Bi3TlO4Br2 in Amm2, no. 38
functional: r2SCAN + spin-orbit coupling
energy separation of the spin-split valence bands: 3 meV
magnitude of the conduction-band spin splitting: 93 meV
coefficient α of the linear-in-k spin splitting in the conduction band: 1.0 eV Å

MgRh2Ga in P4/mmm
functional: DFT (r2SCAN)
remark: metallic, and in good metals electrons carry most of the heat
B/G ratio: 1.81
longitudinal sound velocity vL: 5.64 km s⁻¹
transverse elastic wave velocity vt: 3.19 km s⁻¹
Debye-averaged speed of sound: 3.54 km s⁻¹
θ_Debye: 437 K
minimum lattice thermal conductivity: 1.1 W/m·K

Rb2FrSb in Fm-3m, no. 225
functional: r2SCAN+rVV10
E_above_hull: 0.0 meV atom⁻¹
density ρ: 4.89 g/cm3
ΔHf (incl. SOC): -0.539 eV atom⁻¹

FeMnYO5 in Pbam, no. 55
functional: r2SCAN+U
11 component of the elastic stiffness tensor in Voigt notation: 224 GPa
12 component of the elastic stiffness tensor in Voigt notation: 122 GPa
13 component of the elastic stiffness tensor in Voigt notation: 129 GPa
22 component of the elastic stiffness tensor in Voigt notation: 365 GPa
23 component of the elastic stiffness tensor in Voigt notation: 114 GPa
33 component of the elastic stiffness tensor in Voigt notation: 367 GPa

Pa2TlK3Te6 in C2/m, no. 12
functional: r2SCAN+rVV10
Pa-projected spin moment magnitude from a calculation with spin-orbit coupling: 0.94 Bohr magnetons

Rb2BeTiSe4 in Fddd
functional: r2SCAN+rVV10
EFG Vzz (Rb): 2.39 ×10²¹ V/m²
Rb quadrupolar asymmetry parameter ηQ: 0.56
Rb quadrupolar coupling constant CQ (absolute value): 7.72 MHz
frequency of the uppermost Rb NQR line: 4.06 MHz
EFG Vzz (Be): -0.075 ×10²¹ V/m²
Be quadrupolar asymmetry parameter ηQ: 0.13

Pt2Zr13 in P-1, no. 2
functional: DFT (r2SCAN)
4d-projected local density of states at the Fermi level per eV per zirconium atom: 0.93
5d-projected local density of states at the Fermi level per eV per platinum atom: 0.23

Au3Na2Si2 in C2/m, no. 12
functional: DFT (r2SCAN)
interband ε2 at 3 eV: 11
interband ε2 at 5 eV: 5.4